compound  system  functional  remark  result
hydroxylated m-HfO<sub>2</sub>(-111) slab with 2.3 singly coordinated and 2.3 bridge-bonded OH groups per nm² of surface  O atom (bonded to N, and to Hf of the surface) of intact adsorbed Co(CO)3(NO), 0.76 nm⁻² coverage  r2SCAN+rVV10  a bond of the surface opens  bond length O-N 1.20 Å; bond length O-Hf (to the surface) 2.52 Å; height above the adsorbate-free surface's top heavy atom 0.7 Å
clean monoclinic ZrO<sub>2</sub>(-111) slab  O atom (bonded to N, and to Zr of the surface) of intact adsorbed N2O, 0.75 nm⁻² coverage  r2SCAN+rVV10  -  bond length O-N 1.19 Å; bond length O-Zr (to the surface) 2.54 Å; height above the adsorbate-free surface's top heavy atom 1.3 Å